First-principles data

Formula	System	Theory	Remark	Result
a-In-Zn-O (cation ratio In:Zn = 5:1)	In atom (bonded to 5 O at 2.05 to 2.42 Å), melt-quench model no. 7, without defects	HSE06 on r2SCAN geometries	such values missed their lab check, which had only other elements; a learned potential made the glass	quadrupole coupling C_Q of ¹¹⁵In -244 MHz
a-In-Zn-O (cation ratio In:Zn = 2:1)	In atom (bonded to 6 O at 2.07 to 2.31 Å), melt-quench model no. 5, without defects	HSE06 on r2SCAN geometries	such values missed their lab check, which had only other elements; a learned potential made the glass	quadrupole coupling C_Q of ¹¹⁵In -166 MHz
a-In-Zn-O (cation ratio In:Zn = 1:2)	In atom (bonded to 5 O; 3.57 Å from the defect) at an O vacancy (charge +2; the missing O was bonded to 1 In and 3 Zn; nearest metals Zn at 2.3 Å, In at 2.4 Å, Zn at 2.8 Å, Zn at 2.9 Å and Zn at 3.0 Å)	r2SCAN meta-GGA	such values missed their lab check, which had only other elements; a learned potential made the glass	quadrupole coupling C_Q of ¹¹⁵In 242 MHz; field-gradient asymmetry η 0.56
a-In-Ga-O (cation ratio In:Ga = 1:1)	In atom (bonded to 5 O at 2.05 to 2.16 Å), melt-quench model no. 8, without defects	HSE06 on r2SCAN geometries	such values missed their lab check, which had only other elements; a learned potential made the glass	quadrupole coupling C_Q of ¹¹⁵In 280 MHz
a-In-Ga-O (cation ratio In:Ga = 3:1)	In atom (bonded to 6 O; 3.60 Å from the defect) at an O vacancy with one H 2.6 Å away (charge -1; as H on metal; the missing O was bonded to 3 In; the metals nearest to the vacant site are In at 1.6 Å, In at 2.2 Å, In at 2.5 Å, In at 2.8 Å and Ga at 3.0 Å)	HSE06 on r2SCAN geometries	such values missed their lab check, which had only other elements; a learned potential made the glass; it may ionize in a larger cell; metals trap two of the electrons, and in HSE06 such forms are almost never as stable as charge +1	quadrupole coupling C_Q of ¹¹⁵In -186 MHz
amorphous InGaZnO_x (In/Ga/Zn molar ratio 4/1/1)	In atom (bonded to 5 O; 3.98 Å from the defect) at an O vacancy holding one H (charge +1; as H on metal; the missing O was bonded to 3 In; nearest metals In at 2.1 Å, In at 2.2 Å, In at 2.2 Å, In at 3.0 Å and In at 3.5 Å)	LAK on r2SCAN geometries	such values missed their lab check, which had only other elements; a learned potential made the glass; the sign means little, as η is near 1	quadrupole coupling C_Q of ¹¹⁵In 174 MHz
amorphous InGaZnO_x (In/Ga/Zn molar ratio 10/1/1)	In atom (bonded to 5 O; 2.97 Å from the defect) at an O vacancy (charge +2; the missing O was bonded to 4 In; nearest metals In at 2.1 Å, In at 2.2 Å, In at 2.5 Å, In at 2.7 Å and In at 3.0 Å)	r2SCAN meta-GGA	such values missed their lab check, which had only other elements; a learned potential made the glass; includes a lasting rearrangement of the glass	quadrupole coupling C_Q of ¹¹⁵In 259 MHz; field-gradient asymmetry η 0.86
a-In-Ga-O (cation ratio In:Ga = 2:1)	In atom (bonded to 6 O; to 5 O without the defect; 3.45 Å from the defect) at an O vacancy with one H 2.8 Å away (charge -1; as H on metal; the missing O was bonded to 2 In and 2 Ga; the metals nearest to the vacant site are In at 1.8 Å, Ga at 1.9 Å, In at 2.2 Å, Ga at 2.5 Å and Ga at 3.6 Å)	LAK on r2SCAN geometries	such values missed their lab check, which had only other elements; a learned potential made the glass; metals trap two of the electrons, and in HSE06 such forms are almost never as stable as charge +1; includes a lasting rearrangement of the glass	quadrupole coupling C_Q of ¹¹⁵In -204 MHz
amorphous In-Ga-Zn oxide (In:Ga:Zn = 2:3:1)	In atom (bonded to 5 O at 2.04 to 2.32 Å), defect-free, quenched sample 4	r2SCAN meta-GGA	such values missed their lab check, which had only other elements; a learned potential made the glass	quadrupole coupling C_Q of ¹¹⁵In -53 MHz; field-gradient asymmetry η 0.43
amorphous InGaZnO_x (In/Ga/Zn molar ratio 3/1/1)	In atom (bonded to 4 O; to 5 O without the defect; 2.49 Å from the defect) at interstitial H (charge +1; as a hydroxyl; nearest metals In at 2.5 Å, Ga at 2.6 Å, Zn at 2.6 Å, In at 2.6 Å and In at 2.7 Å)	LAK on r2SCAN geometries	such values missed their lab check, which had only other elements; a learned potential made the glass	quadrupole coupling C_Q of ¹¹⁵In -328 MHz